DFT results

| Crystal | Symmetry | Method | Net moment [μB/atom] |
|---|---|---|---|
| Zr30BeIn4CBi18 | P31m | DFT-LDA | 0.00 |